First-principles data

1. Cr4N in Fdd2, (010) surface, 6.9 Å film: r2SCAN density of states within about 0.2 eV of the Fermi energy 0.908 states/eV per atom
2. (100)-oriented SrPdSb surface in I41md, 11.2 Å thick layer: LDA (remark: doubtful: it includes the strain energy of another functional's geometry) E_surf 0.98 J/m^2
3. beta-Al2TiO5 in Cmcm, Mn substituting for Ti, 1 in 6: OFR2 M_tot per cell 3 Bohr magnetons, largest local magnetic moment (spin contribution) 2.648 Bohr magnetons
4. Y2Ru3PtSi4 in P-4m2, neutral Ru vacancy (site 1 of 3), 30-atom cell, from the pure elements: r2SCAN ΔE_f 2.47 eV
5. Mg2Pt3Si in R-3m, copper at the magnesium position, 1 out of 8: LAK (remark: doubtful: it includes the strain energy of another functional's geometry) substitution energy 1.27 eV
6. (100)-oriented Y2Pd2In surface in P4/mbm, 11.5 Å thick layer: PBEsol density of states within about 0.2 eV of the Fermi energy 0.590 states/eV per atom
7. (11-20)-oriented LiCrSe2 surface in R-3m, 14.6 Å thick layer: PBEsol+U (remark: doubtful: it includes the strain energy of another functional's geometry) E_surf 0.86 J/m^2
8. (101)-oriented Sc3Rh2Pt surface in P4/mmm, 9.1 Å thick layer: AM05 work function φ 2.82 eV
9. Y3Sc2GaSe6 in Cm: PBEsol K_0 71 GPa
10. Cd3Zn3S4Te2 in P3m1, indium at the zinc position (site 3 of 3), 1 out of 12: r2SCAN a-axis lattice constant 4.187 angstrom, c 20.44 angstrom, average distance from the dopant site to its 4 nearest neighbors 2.711 angstrom, change in average atomic volume 1.855 %
11. (10-10)-oriented MgScCu2 surface in P63/mmc, 3.8 Å thick layer: HSE06 work function φ 3.28 eV
12. AgTeO3 in P21/m, mercury at the silver position (6-fold site), 1 out of 8: HSE06 calculated widest gap in the density of states around E_F 1.860 eV, calculated energy separation between the highest filled and lowest empty states 0.000 eV
13. (001)-oriented TiTaB3 surface in Cmcm, 6.1 Å thick layer: PBEsol+DMFT largest local d moment surviving at long times in the paramagnet 0.075 Bohr magnetons, largest instantaneous d-electron local moment 1.543 Bohr magnetons, effective mass enhancement 1.038
14. MgCdZn4O6 in Cmmm: LDA heat of formation -1.95 eV per atom
15. CuZn2Al in I4/mmm, neutral vacant zinc site, 36-atom simulation cell, with respect to the elemental phases: MACE-MPA-0 (machine-learned potential) ΔE_f 0.27 eV
16. Hf3Cu6Ga5 in C2/m, neutral vacant gallium site (8-fold site), 28-atom supercell: PBEsol density of states within about 0.4 eV of the Fermi energy 0.439 states/eV per atom
17. (110)-oriented Pt3Pd2 surface in I4/mmm, 7.8 Å thick layer: N12 work function φ 5.11 eV
18. Pb2FeTaO6 in Amm2, neutral O vacancy (next to 1 Fe and 1 Ta), 30-atom cell: r2SCAN+rVV10 (remark: not the ground state; doubtful: the run may have ended in a false, metastable or unconverged electronic or spin state) M_tot per cell 12.91 Bohr magnetons, largest local magnetic moment (spin contribution) 3.785 Bohr magnetons
19. Zr2WMo3 in R-3m, niobium at the tungsten position, 1 out of 4: HISS density of states within about 0.4 eV of the Fermi energy 0.414 states/eV per atom
20. (11-20)-oriented HgAlSCl surface in P3m1, 5.4 Å thick layer: GW (G₀W₀@r2SCAN) calculated min. direct gap 5.895 eV
21. beta-bismuth tantalate, molybdenum at the bismuth position (site 2 of 2), 1 out of 4: PBEsol average distance from the dopant site to its 7 nearest neighbors 2.239 angstrom, change in average atomic volume -4.070 %
22. LaNi3Zn2, thin (110)-oriented layer, ~12 Å thick, indexed on the ordered crystal's axes: r2SCAN work function φ 3.56 eV
23. Sb2S3 in P21/m, sheet, 3 layers: rVV10 reciprocal of the direction-averaged inverse hole effective mass 0.723 m_0
24. Zr4RuAlC2 in P-6m2: PET-OMat-S (machine-learned potential) Hill-averaged shear modulus G_H 64.81 GPa, E_Hill 167.7 GPa, C11 233.7 GPa, C12 92.63 GPa, C13 76.23 GPa, C33 261.7 GPa
25. Ag4AlGa3Se8 in P1: MS-B86bl (remark: doubtful: it includes the strain energy of another functional's geometry) alloy formation enthalpy from the Pna21 parent compounds AgAlSe2 and AgGaSe2 0.719 meV atom⁻¹
26. GaAl2B2N5 in Imm2: mTASK electron effective mass 0.39 m_0
27. TiP2S6 in R3, neutral Li interstitial, 36-atom cell: PBEsol M_tot per cell 1 Bohr magnetons, largest local magnetic moment (spin contribution) 0.335 Bohr magnetons
28. indium phosphate (InPO4) in I-4: PBEsol C33 24.89 GPa, C44 9.45 GPa, Hill-averaged Poisson ratio 0.284, polycrystalline P-wave velocity 2.945 km s⁻¹, S-wave velocity of the polycrystalline material 1.617 km s⁻¹, Debye temperature Θ_D from the average sound velocity 207.0 K
29. Na2Li2CaBi2 in R-3m, tin at the bismuth position, 1 out of 8: rev-vdW-DF2 (remark: doubtful: it includes the strain energy of another functional's geometry) substitution energy 0.97 eV
30. SnGe13 in Imm2, neutral tin-on-germanium antisite (site 6 of 7), 28-atom supercell: PBEsol density of states within about 0.4 eV of the Fermi energy 0.053 states/eV per atom
31. CoPtNi6 in P-6m2, neutral H interstitial, 24-atom cell: vdW-DF-cx density of states within about 0.4 eV of the Fermi energy 1.464 states/eV per atom, electron spin polarization in an energy window around E_F -64.28 %, M_tot per cell 17.35 Bohr magnetons, largest local magnetic moment (spin contribution) 1.792 Bohr magnetons
32. Fe3Co4Pt2Ni in P4mm, neutral vacant nickel site, 40-atom supercell: r2SCAN density of states within about 0.4 eV of the Fermi energy 0.489 states/eV per atom, electron spin polarization in an energy window around E_F -49.09 %, M_tot per cell 71.52 Bohr magnetons, largest local magnetic moment (spin contribution) 3.164 Bohr magnetons